DFT (r2SCAN) run on AuAlSi (F-43m) finished: bulk modulus B = 115 GPa
DFT (r2SCAN) run on Ni3Sb3Ti2(0 1 1) surface (Imm2), spin-unpolarized finished: surface formation energy = 1.44 J/m²
DFT (r2SCAN) run on β-tellurium trioxide(10-10) surface finished: surface formation energy = 1.43 J/m²
r2SCAN+rVV10 run on F2Se3Zn4(1114) surface (I4_1/amd) finished: ionization potential (semilocal DFT) = 6.46 eV, EA (semi-local DFT) = 4.21 eV
DFT (r2SCAN) run on CaMgNi4 (F-43m) finished: formation energy = -0.14 eV per atom
DFT (r2SCAN) run on Au3Co2Nb3 (Pmma) finished: calculated bandgap energy = 0.00 eV
hybrid DFT (HSE06) run on Sn3V4O16 (P-1) finished: calculated direct gap Eg^dir = 4.03 eV, calculated band gap in the presence of spin-orbit coupling = 4.02 eV
DFT (r2SCAN) run on AlFe2V (Fm-3m) finished: elastic shear modulus = 164 GPa, modulus of elasticity = 401 GPa
DFT (r2SCAN) run on CoGeSb (P2_1/c) finished: bulk modulus B = 110 GPa
DFT (r2SCAN) run on Cu3Hf2Pt2Sc3Sn5 (C2) finished: formation energy = -0.77 eV per atom
r2SCANh run on Ba2CuO6Ru (P6_3/mmc) finished: net spin moment = 0.00 Bohr magnetons per atom
r2SCAN+U+rVV10 run on Fe4B6O13 (I-42m) finished: bulk modulus B = 194 GPa
DFT (r2SCAN) run on AsPRuSi(1 0 1) surface (Pnma) finished: surface formation energy = 1.46 J/m²
r2SCAN+D4 run on O30S4Te5W (P-1) finished: calculated bandgap energy = 1.70 eV
DFT (r2SCAN) run on MnP-type rhodium monoarsenide(2 1 0) surface finished: E_vac − EF = 5.00 eV
DFT (r2SCAN) run on manganese disilicide (Fddd) finished: bulk modulus B = 169 GPa